At the DFT (r2SCAN) level, the recoil ejection of H from the surface of Si0.5Ge0.5(100), with OH on each dimer's Si and H on its Ge, on alternate sides of the row (momentum imparted along the outward normal to the topmost atom, H, held to the surface by 1 H-O bond, 1.22 nm² surface cell at 0 K) shows an interatomic distance in the H–O bond to the surface before momentum transfer of 0.96 Å, an atoms-in-molecules (AIM) charge on the kicked H before the impulse of 0.66 e and a mean Bader charge ⟨q_O⟩ of its bonding partners before the recoil of -1.46 e.